DFT results

Calculations on the gas-phase dissociation (SiMeCl2)2 → CH3SiClSiCl2CH3 + Cl (parent molecule: 1,1,2,2-tetrachloro-1,2-dimethyldisilane) with B2GP-PLYP-D3(BJ)//ωB97X-D3(BJ) (remark: not checked against measurements) yield a D_0 of 4.66 eV. With ωB97M-V//ωB97X-D3(BJ), we obtain for the TiF3(PH3) + F channel of gas-phase TiF4(PH3) dissociation (remark: not checked against measurements) a D_0 of 5.33 eV. With ωB97M-V//ωB97X-D3(BJ), we obtain for the gas-phase dissociation Al(vinyl)Cl2 → AlCl2 + C2H3 (remark: not checked against measurements) a D_0 of 4.00 eV. Calculations on the gas-phase dissociation SiMe3(CH2Ph) → SiMe3 + CH2Ph with PBE0-D3(BJ)//ωB97X-D3(BJ) (remark: not checked against measurements) yield a D_0 of 3.28 eV. Calculations on the gas-phase dissociation Ti(SiMe3)Cl3 → TiCl3 + SiMe3 with ωB97M-V//ωB97X-D3(BJ) (remark: not checked against measurements) yield a D_0 of 1.90 eV. Calculations on the MoSCl2 + Cl channel of gas-phase MoSCl3 dissociation with ωB97M-V//ωB97X-D3(BJ) (remark: not checked against measurements) yield a D_0 of 3.28 eV. With B2GP-PLYP-D3(BJ)//ωB97X-D3(BJ), we obtain for the HfCl3 + H channel of gas-phase HfHCl3 dissociation (remark: not checked against measurements) a D_0 of 3.19 eV. Calculations on the gas-phase dissociation MoCl(OEt) → MoCl + OEt with B2GP-PLYP-D3(BJ)//ωB97X-D3(BJ) (remark: not checked against measurements; a structure keeps a stray imaginary mode) yield a D_0 of 3.69 eV. With ωB97M-V//ωB97X-D3(BJ), we obtain for the gas-phase dissociation PdI → Pd + I (remark: not checked against measurements; includes a large, rough spin-orbit shift) a D_0 of 1.88 eV. With CCSD(T)//ωB97X-D3(BJ), we obtain for the gas-phase dissociation AlMeI → AlI + CH3 (remark: not checked against measurements) a D_0 of 1.48 eV. Calculations on the gas-phase dissociation ZrCl3(OPh) → ZrCl3 + OPh with r²SCAN-D4//ωB97X-D3(BJ) (remark: not checked against measurements) yield a D_0 of 4.09 eV. With ωB97M-V//ωB97X-D3(BJ), we obtain for the gas-phase dissociation Nb(NtBu)H2 → Nb(NtBu)H + H (remark: not checked against measurements) a D_0 of 3.01 eV. With ωB97M-V//ωB97X-D3(BJ), we obtain for the gas-phase dissociation MoO2Et → MoO2 + C2H5 (remark: not checked against measurements) a D_0 of 3.10 eV. Calculations on the CrO2 + Cl channel of gas-phase CrO2Cl dissociation with ωB97M-V//ωB97X-D3(BJ) (remark: not checked against measurements; the double hybrid and the other functionals disagree) yield a D_0 of 3.47 eV. With B2GP-PLYP-D3(BJ)//ωB97X-D3(BJ), we obtain for the gas-phase dissociation BMe2(NH2) → BMe2 + NH2 (remark: not checked against measurements) a D_0 of 5.76 eV. Calculations on the TaF3(NH2) + F channel of gas-phase TaF4(NH2) dissociation with B2GP-PLYP-D3(BJ)//ωB97X-D3(BJ) (remark: not checked against measurements) yield a D_0 of 6.29 eV. With B2GP-PLYP-D3(BJ)//ωB97X-D3(BJ), we obtain for the gas-phase dissociation InMe(tBu) → InMe + tBu (remark: not checked against measurements) a D_0 of 0.65 eV. With B2GP-PLYP-D3(BJ)//ωB97X-D3(BJ), we obtain for the GeCl2 + H channel of gas-phase GeHCl2 dissociation (remark: not checked against measurements) a D_0 of 1.23 eV. With B2GP-PLYP-D3(BJ)//ωB97X-D3(BJ), we obtain for the gas-phase dissociation TaCl5(thf) → TaCl4(thf) + Cl (thf: tetrahydrofuran) (remark: not checked against measurements) a D_0 of 3.81 eV. Calculations on the gas-phase dissociation ZnH(NEt2) → ZnH + NEt2 with PBE0-D3(BJ)//ωB97X-D3(BJ) (remark: not checked against measurements) yield a D_0 of 2.89 eV. Calculations on the gas-phase dissociation GeCl2(NEt2) → GeCl2 + NEt2 with PBE0-D3(BJ)//ωB97X-D3(BJ) (remark: not checked against measurements) yield a D_0 of 1.23 eV. With PBE0-D3(BJ)//ωB97X-D3(BJ), we obtain for the gas-phase dissociation InF3(NCMe) → InF3 + MeCN (NCMe: acetonitrile) (remark: not checked against measurements) a D_0 of 1.11 eV. Calculations on the gas-phase dissociation BBrI2 → BBrI + I with ωB97M-V//ωB97X-D3(BJ) (remark: not checked against measurements) yield a D_0 of 3.36 eV. Calculations on the gas-phase dissociation Ge(vinyl)3 → Ge(vinyl)2 + C2H3 with r²SCAN-D4//ωB97X-D3(BJ) (remark: not checked against measurements) yield a D_0 of 2.34 eV.